Simulation summary

the (110) cubic RhPdCuSn surface in F-43m was studied in RPBE, where its adsorption energy of C by RPBE equals 2.84 eV.

the (111) C15 LaRh2 surface in Fd-3m was studied in RPBE, where its adsorption energy of C by RPBE equals 1.20 eV.

Within RPBE, the (110) tetragonal PrNiAs2 surface in I-4m2 is found to have an adsorption energy of C by RPBE of 3.46 eV, an adsorption energy of CH3 by RPBE of 1.18 eV and an adsorption energy of C less that of CH3 by RPBE of 2.28 eV.

Within RPBE, the (10-10) surface of LaNiCu4 in P-6m2 is found to have an adsorption energy of C by RPBE of 2.53 eV.

the (10-10) hexagonal ThIr2Al3 surface in P6/mmm was studied in RPBE, where its adsorption energy of C by RPBE equals 1.87 eV.

the (111) cubic TmNi4Zn surface in F-43m was studied in RPBE, where its adsorption energy of C by RPBE equals 1.86 eV, its adsorption energy of O by RPBE equals -0.50 eV and its adsorption energy of C less that of O by RPBE equals 2.36 eV.

the (111) tetragonal RhAuZn2 surface in P4/mmm was studied in RPBE, where its adsorption energy of C by RPBE equals 3.70 eV, its adsorption energy of CH3 by RPBE equals 1.00 eV and its adsorption energy of C less that of CH3 by RPBE equals 2.70 eV.

the (10-10) trigonal NiAuSb2 surface in P-3m1 was studied in RPBE, where its adsorption energy of C by RPBE equals 3.69 eV, its adsorption energy of CH3 by RPBE equals 0.95 eV and its adsorption energy of C less that of CH3 by RPBE equals 2.75 eV.

Within RPBE, the (110) cubic SmPd4In3 surface in Im-3m is found to have an adsorption energy of C by RPBE of 3.56 eV, an adsorption energy of CH3 by RPBE of 0.95 eV and an adsorption energy of C less that of CH3 by RPBE of 2.62 eV.

the (111) orthorhombic NdNiC2 surface in Amm2 was studied in RPBE, where its adsorption energy of C by RPBE equals 2.43 eV.

Within RPBE, the (100) cubic PdAsSe surface in P213 is found to have an adsorption energy of C by RPBE of 4.27 eV, an adsorption energy of CH3 by RPBE of 0.67 eV and an adsorption energy of C less that of CH3 by RPBE of 3.60 eV.

The (112) surface of YNi2P2 in P4/nmm was studied in RPBE, where its adsorption energy of C by RPBE equals 3.10 eV.

Within RPBE, the (11-1) monoclinic Ni5B2 surface in C2/c is found to have an adsorption energy of C by RPBE of 1.86 eV, an adsorption energy of O by RPBE of -0.60 eV and an adsorption energy of C less that of O by RPBE of 2.46 eV.

Within RPBE, the (101) orthorhombic RhPtGe2 surface in Pmn21 is found to have an adsorption energy of C by RPBE of 3.53 eV, an adsorption energy of CH3 by RPBE of 0.28 eV and an adsorption energy of C less that of CH3 by RPBE of 3.25 eV.

the (0001) trigonal Rh2In2Sn surface in P-3m1 was studied in RPBE, where its adsorption energy of C by RPBE equals 3.98 eV, its adsorption energy of CH3 by RPBE equals 0.97 eV and its adsorption energy of C less that of CH3 by RPBE equals 3.02 eV.

Within RPBE, the (112) surface of LaRhP in I41md is found to have an adsorption energy of C by RPBE of 2.80 eV, an adsorption energy of CH3 by RPBE of 0.56 eV and an adsorption energy of C less that of CH3 by RPBE of 2.24 eV.

the (001) triclinic Re10Ga11Si9 surface in P1 was studied in RPBE, where its adsorption energy of C by RPBE equals 2.22 eV, its adsorption energy of O by RPBE equals -0.21 eV and its adsorption energy of C less that of O by RPBE equals 2.42 eV.

Within RPBE, the (001) tetragonal NdNiRuGe2 surface in P4/nmm is found to have an adsorption energy of C by RPBE of 2.61 eV, an adsorption energy of O by RPBE of -0.78 eV and an adsorption energy of C less that of O by RPBE of 3.39 eV.

the (100) tetragonal LaRh2P2 surface in P4/nmm was studied in RPBE, where its adsorption energy of C by RPBE equals 2.71 eV, its adsorption energy of CH3 by RPBE equals 0.76 eV and its adsorption energy of C less that of CH3 by RPBE equals 1.95 eV.

the (10-11) hexagonal TbRhP surface in P-6m2 was studied in RPBE, where its adsorption energy of C by RPBE equals 2.77 eV.

Within RPBE, the (001) tetragonal Pd8In2Po surface in P4/mmm is found to have an adsorption energy of C by RPBE of 1.63 eV, an adsorption energy of CO by RPBE of -1.25 eV and an adsorption energy of C less that of CO by RPBE of 2.89 eV.

Within RPBE, the (110) cubic Mn4Ni5Sb4 surface in P-43m is found to have an adsorption energy of C by RPBE of 1.96 eV, an adsorption energy of O by RPBE of -0.23 eV and an adsorption energy of C less that of O by RPBE of 2.19 eV.

the (001) tetragonal Ir3ZnB2 surface in I-4m2 was studied in RPBE, where its adsorption energy of C by RPBE equals 3.87 eV, its adsorption energy of CH3 by RPBE equals 0.81 eV and its adsorption energy of C less that of CH3 by RPBE equals 3.06 eV.

Within RPBE, the (100) surface of half-Heusler TbNiSb in F-43m is found to have an adsorption energy of C by RPBE of 3.60 eV.